DFT results

Within TASK, Ni2Sc3Mg (P4/mmm) is found to have a computed band-gap energy of 0.00 eV. A (100)-oriented surface of NiRhYB2C (I-4m2) (thickness t = 5.4 Å) was studied in HSE, where its computed band-gap energy equals 0.00 eV. SnPdCaGe (Cmc2_1) was studied in SOGGA, where its computed band-gap energy equals 0.00 eV. Within TM, CaO2 (C2/c) is found to have a computed band-gap energy of 3.54 eV. Within HSE, a (001)-oriented surface of Mo6Nb5Ti (Immm) (thickness t = 13.5 Å) is found to have a computed band-gap energy of 0.00 eV. Within HISS, a (110)-oriented surface of La5NS4 (I4/mmm) (thickness t = 5.7 Å) is found to have a computed band-gap energy of 0.00 eV. A (110)-oriented surface of Fe3MnHf4 (P4/mmm) (thickness t = 4.4 Å) was studied in GGA-PBEsol, where its computed band-gap energy equals 0.00 eV. Within r2SCAN+SOC, InAuTe4 (P-1) is found to have a computed band-gap energy of 0.00 eV. Within r2SCAN-L, a 2D sheet of NbSe2IBr (P-1) (layer count 4) is found to have a computed band-gap energy of 1.11 eV. Al2CuNi3Hf2 (P3m1) was studied in r2SCAN+rVV10, where its computed band-gap energy equals 0.00 eV. Within HSE, a (101)-oriented surface of Sn4CuCo (P4/mmm) (thickness t = 7.2 Å) is found to have a computed band-gap energy of 0.00 eV. A (110)-oriented surface of Al2Co3Si (P4/mmm) (thickness t = 5.9 Å) was studied in HISS, where its computed band-gap energy equals 0.00 eV. Within HSE, a (10-10)-oriented surface of Ag3Au2La3 (P-62m) (thickness t = 6.4 Å) is found to have a computed band-gap energy of 0.00 eV. The (001) surface of YP5 (P21/m) (10.3 Å film) was studied in HSE, where its computed band-gap energy equals 0.00 eV. Within HISS, a (110)-oriented surface of HfFe2F8 (I-42m) (thickness t = 7.0 Å) is found to have a computed band-gap energy of 5.52 eV. A (110)-oriented surface of L21 AlCo2Ta (thickness t = 8.3 Å) was studied in HISS, where its computed band-gap energy equals 0.00 eV. A (100)-oriented surface of AgPt4 (C2/m) (thickness t = 12.2 Å) was studied in TM, where its computed band-gap energy equals 0.00 eV. A (101)-oriented surface of ReNaO4 (I4_1/a) (thickness t = 9.8 Å) was studied in r²SCAN, where its computed band-gap energy equals 4.09 eV. Within HSE, CaRu2S4O2 (C2) is found to have a computed band-gap energy of 0.00 eV. Within GGA-PBEsol, a (100)-oriented surface of MoTi (Pmmn) (thickness t = 6.6 Å) is found to have a computed band-gap energy of 0.00 eV. A (110)-oriented surface of WTaGe2Si2 (P4/mmm) (thickness t = 9.3 Å) was studied in HSE12s+SOC, where its computed band-gap energy equals 0.00 eV. Within HSE, ZnMg3Te4 (Cm) is found to have a computed band-gap energy of 2.61 eV. In4ZnCa5 (P4/mmm) was studied in GGA-PBEsol, where its computed band-gap energy equals 0.00 eV. Within HSE, InAl4AsSbP3 (Cm) is found to have a computed band-gap energy of 1.52 eV. Within HSEsol, a (110)-oriented surface of CsCl-type AlOs (thickness t = 10.6 Å) is found to have a computed band-gap energy of 0.00 eV. As measured, bulk AlOs (Pm-3m) has a band gap of 0 eV (a metal, no gap). BaAu (Pnma) was studied in HSE, where its computed band-gap energy equals 0.00 eV. A (10-10)-oriented surface of AlZn2Pd6La3 (P-3m1) (thickness t = 14.7 Å) was studied in HSEsol, where its computed band-gap energy equals 0.00 eV. The (100) surface of Ta2WMn (Pmma) (8.9 Å film) was studied in HISS+SOC, where its computed band-gap energy equals 0.00 eV. RuMg2H6 (Fm-3m) was studied in HSE, where its computed band-gap energy equals 4.54 eV. A (100)-oriented surface of PdBaGe3 (I4mm) (thickness t = 4.5 Å) was studied in HSE12s, where its computed band-gap energy equals 0.00 eV. Within GGA-PBEsol, a (100)-oriented surface of Cu2PdSc2 (P4/mbm) (thickness t = 13.7 Å) is found to have a computed band-gap energy of 0.00 eV. Ag5Lu (C2/m) was studied in AM05, where its computed band-gap energy equals 0.00 eV.